Simulation summary

formula	symmetry	functional	mean plasma frequency [eV]
Au3Ta	P4/mmm	r2SCAN, from the Fermi surface	6.56
Ti4CdC3	P63/mmc	r2SCAN, from the Fermi surface	3.22
Sc5GaS4	I4/m	r2SCAN, from the Fermi surface	3.81
rocksalt lanthanum monotelluride	Fm-3m	r2SCAN+rVV10, from the Fermi surface	5.08
Cd6MgBa2	P-3m1	r2SCAN, from the Fermi surface	4.23
D023 zirconium trialuminide	-	r2SCAN, from the Fermi surface	4.45
RhNb2Zr2	I4/mmm	r2SCAN, from the Fermi surface	4.58
GaNa6Ge2	R-3m	r2SCAN+rVV10, from the Fermi surface	2.95
MoTi3B4	Pm	r2SCAN, from the Fermi surface	3.58
BaCs4I5	R-3m	r2SCAN, from the Fermi surface	1.54
CaHf3N4	P63/mmc	r2SCAN, from the Fermi surface	4.63
InTl3Na6	P2_1/m	r2SCAN, from the Fermi surface	2.94